Calculated properties

BaRu2Sn2B (P4/mmm) | r2SCAN meta-GGA | CIE 1976 lightness 70 | CIELAB a* (+ red, − green) 5 | b* value -1 | CIELAB chroma C* 5
Ge$_2$InMgY (No. 156) | r2SCAN meta-GGA | CIE 1976 lightness 75 | CIELAB a* (+ red, − green) 5 | b* value -5 | CIELAB chroma C* 7
AsIr$_4$La$_2$Sb$_3$ (No. 115) | r2SCAN meta-GGA | CIE 1976 lightness 73 | CIELAB a* (+ red, − green) 2 | b* value 2 | CIELAB chroma C* 3
MgNZr$_3$ (No. 47) | r2SCAN meta-GGA | CIE 1976 lightness 79 | CIELAB a* (+ red, − green) 1 | b* value 4 | CIELAB chroma C* 4
Hf3Mo2Ga3 (P63/mcm) | r2SCAN meta-GGA | CIE 1976 lightness 78 | CIELAB a* (+ red, − green) 1 | b* value 1 | CIELAB chroma C* 2
HoPt$_2$Si (No. 62) | r2SCAN meta-GGA | CIE 1976 lightness 76 | CIELAB a* (+ red, − green) -1 | b* value 2 | CIELAB chroma C* 3
Pd$_2$RuTe$_2$ (No. 72) | r2SCAN meta-GGA | CIE 1976 lightness 79 | CIELAB a* (+ red, − green) 0.00 | b* value 2 | CIELAB chroma C* 2
GeIn$_2$La$_5$ (No. 55) | r2SCAN meta-GGA | CIE 1976 lightness 79 | CIELAB a* (+ red, − green) 0.00 | b* value 3 | CIELAB chroma C* 3
SrSn2Bi2 (P21/m) | r2SCAN+rVV10 | CIE 1976 lightness 84 | CIELAB a* (+ red, − green) 2 | b* value -1 | CIELAB chroma C* 2
AlAsZr$_4$ (No. 124) | r2SCAN meta-GGA | CIE 1976 lightness 79 | CIELAB a* (+ red, − green) -2 | b* value 4 | CIELAB chroma C* 4
AuCaPtY (No. 38) | r2SCAN meta-GGA | CIE 1976 lightness 72 | CIELAB a* (+ red, − green) -1 | b* value -3 | CIELAB chroma C* 4
Fe$_2$P$_2$U (No. 139) | r2SCAN meta-GGA | CIE 1976 lightness 76 | CIELAB a* (+ red, − green) 0.00 | b* value 8 | CIELAB chroma C* 8
C$_3$Ca$_4$S (No. 1) | r2SCAN meta-GGA | CIE 1976 lightness 57 | CIELAB a* (+ red, − green) -5 | b* value -4 | CIELAB chroma C* 7
Zr2Ni2Sn (Cmmm) | r2SCAN meta-GGA | CIE 1976 lightness 77 | CIELAB a* (+ red, − green) -1 | b* value 1 | CIELAB chroma C* 1
AsAuBi$_2$ (No. 160) | r2SCAN+rVV10 | CIE 1976 lightness 90 | CIELAB a* (+ red, − green) 1 | b* value -1 | CIELAB chroma C* 2
Ge$_2$Ni$_2$Y (No. 139) | r2SCAN meta-GGA | CIE 1976 lightness 69 | CIELAB a* (+ red, − green) 0.00 | b* value -1 | CIELAB chroma C* 1
Ni$_3$Pt (No. 44) | r2SCAN meta-GGA | CIE 1976 lightness 86 | CIELAB a* (+ red, − green) 0.00 | b* value 3 | CIELAB chroma C* 3
C$_2$Hf$_3$Si (No. 194) | r2SCAN meta-GGA | CIE 1976 lightness 78 | CIELAB a* (+ red, − green) 0.00 | b* value 2 | CIELAB chroma C* 2
RhGeO4 (I41md) | r2SCAN meta-GGA | CIE 1976 lightness 53 | CIELAB a* (+ red, − green) -3 | b* value 0.00 | CIELAB chroma C* 3
GeP$_3$Te$_4$Y$_8$ (No. 166) | r2SCAN+rVV10 | CIE 1976 lightness 61 | CIELAB a* (+ red, − green) 4 | b* value -3 | CIELAB chroma C* 5
Pt$_2$Sn$_4$Sr$_3$ (No. 12) | r2SCAN meta-GGA | CIE 1976 lightness 80 | CIELAB a* (+ red, − green) -1 | b* value 6 | CIELAB chroma C* 6
BHf$_6$Si$_2$ (No. 189) | r2SCAN meta-GGA | CIE 1976 lightness 80 | CIELAB a* (+ red, − green) -4 | b* value 8 | CIELAB chroma C* 9
Ba$_3$In$_2$Sn$_4$ (No. 12) | r2SCAN meta-GGA | CIE 1976 lightness 77 | CIELAB a* (+ red, − green) 0.00 | b* value -4 | CIELAB chroma C* 4
PdRh$_2$S$_4$ (No. 227) | r2SCAN meta-GGA | CIE 1976 lightness 72 | CIELAB a* (+ red, − green) 6 | b* value -4 | CIELAB chroma C* 7
Ag$_2$GeHgTe$_4$ (No. 121) | r2SCAN+rVV10 | CIE 1976 lightness 61 | CIELAB a* (+ red, − green) 0.00 | b* value -3 | CIELAB chroma C* 3
InRu$_3$Ta$_2$ (No. 123) | r2SCAN meta-GGA | CIE 1976 lightness 77 | CIELAB a* (+ red, − green) -1 | b* value -1 | CIELAB chroma C* 2
GaSnZr (No. 63) | r2SCAN meta-GGA | CIE 1976 lightness 79 | CIELAB a* (+ red, − green) 0.00 | b* value 2 | CIELAB chroma C* 2
Ag$_2$BaSn$_2$ (No. 139) | r2SCAN meta-GGA | CIE 1976 lightness 86 | CIELAB a* (+ red, − green) -3 | b* value 22 | CIELAB chroma C* 23
Al$_5$Cr$_2$Hf (No. 139) | r2SCAN meta-GGA | CIE 1976 lightness 79 | CIELAB a* (+ red, − green) -2 | b* value 2 | CIELAB chroma C* 2
Al$_2$Au$_{10}$Sr (No. 69) | r2SCAN meta-GGA | CIE 1976 lightness 88 | CIELAB a* (+ red, − green) -2 | b* value 6 | CIELAB chroma C* 6
IrPd$_4$Pt$_4$ (No. 139) | r2SCAN meta-GGA | CIE 1976 lightness 89 | CIELAB a* (+ red, − green) 0.00 | b* value 4 | CIELAB chroma C* 4
Nb$_6$PdSn (No. 65) | r2SCAN meta-GGA | CIE 1976 lightness 82 | CIELAB a* (+ red, − green) 0.00 | b* value 4 | CIELAB chroma C* 4